{"formula": "LaCuGa2Si", "sg": "Imm2", "xc": "r2SCAN meta-GGA", "unscreened plasma energy of free electrons [eV]": 3.72, "least unscreened plasma energy over polarisations [eV]": 2.88, "lowest plasmon [eV]": 14.11, "sunlight absorbed by an opaque piece [%]": 40, "daylight through a 10 nm film [%]": 18, "width of hyperbolic range [eV]": 0.00}
{"formula": "Ir2PtSc4", "sg": "No. 166", "xc": "r2SCAN meta-GGA", "unscreened plasma energy of free electrons [eV]": 4.11, "lowest plasmon [eV]": 12.31, "plasmonic quality −ε1/ε2 at 633 nm": 0.01, "sunlight absorbed by an opaque piece [%]": 46, "daylight through a 10 nm film [%]": 23, "width of hyperbolic range [eV]": 0.00}
{"formula": "Ni5Zn2Ge", "sg": "I4/mmm", "xc": "r2SCAN meta-GGA", "unscreened plasma energy of free electrons [eV]": 4.81, "least unscreened plasma energy over polarisations [eV]": 4.30, "lowest plasmon [eV]": 16.88, "plasmonic quality −ε1/ε2 at 633 nm": 0.56, "sunlight absorbed by an opaque piece [%]": 38, "daylight through a 10 nm film [%]": 31}
{"formula": "AlCuPd2Sc4", "sg": "No. 166", "xc": "r2SCAN meta-GGA", "unscreened plasma energy of free electrons [eV]": 3.86, "least unscreened plasma energy over polarisations [eV]": 3.70, "lowest plasmon [eV]": 12.93, "plasmonic quality −ε1/ε2 at 633 nm": 0.19, "sunlight absorbed by an opaque piece [%]": 42, "daylight through a 10 nm film [%]": 46}